First-principles data

substitutional vanadium at the Sn site in free-standing monolayer 1T-SnS$_{2}$ by DFT-HSE06 (remark: such sites, shapes and spins missed their lab check) => net spin moment (charge -2) 3 μB, distance from the V atom to its nearest neighbour, S (charge -2) 2.52 Å, Bader charge of the V atom (charge -2) 1.40 e
cubic boron arsenide, Ce$_{B}$ by DD-RSH-CAM => distance from the Ce atom to its nearest neighbour, As (charge 0) 2.63 Å, displacement of the Ce atom from the lattice site (charge 0) 0.94 Å
germanium, (Si$_{Ge}$–Bi$_{Ge}$) defect complex, at the measured lattice, charge +1, C3v symmetry, local vibrational mode: the 2nd highest of 2, mainly a stretch of Bi-Si by DFT-r2SCAN => isotope shift of the harmonic wavenumber (³⁰Si in place of ²⁸Si at the defect's Si) -9.8 cm-1
β-Si3N4(0001) with 6.0 NH2 and 6.0 NH per nm², band of the rock of CH3 bonded to N (the 3rd highest in wavenumber of 3 such; 2 modes per cell) at the reacting site after the step N-H* + Mo(NtBu)2(NMe2)2 → N-Mo(NtBu)2(NMe2)* + HNMe2, 1.5 nm² cell by r2SCAN+rVV10 (remark: such values missed their lab check in r2SCAN+rVV10; the product may have lower forms) => harmonic wavenumber of the band's lowest mode 1068 cm-1, harmonic wavenumber of the band's highest mode 1094 cm-1